With DFT-HSE06, we obtain for a sulfur dopant on a fluorine site ($\mathrm{S_{F}}$) in α-AlF$_{3}$ a distance from the S atom to its nearest neighbour, F (charge +3) of 1.62 Å and a displacement of the S atom from the lattice site (charge +3) of 1.49 Å.